Computed values

PtSn4-type Sn4Ir, (001) in-plane biaxial strain of -1.5% by revPBE (remark: doubtful) → DOS within ~0.2 eV of E_F 0.429 states/eV per atom
Ga4NPAs2 in P-42m, at 2 GPa by r²SCAN (remark: doubtful) → DOS within ~0.2 eV of E_F 0.032 states/eV per atom
Cu2AgCo in P4/mmm, at 7.5 GPa by LDA → DOS within ~0.2 eV of E_F 0.867 states/eV per atom, spin polarization ratio near the Fermi energy -68.64 %, highest spin moment of any atom 1.355 μB
BFN in P4/mmm by LDA (remark: not the ground state) → DOS within ~0.2 eV of E_F 0.263 states/eV per atom, spin polarization ratio near the Fermi energy -39.12 %, highest spin moment of any atom 3.229 μB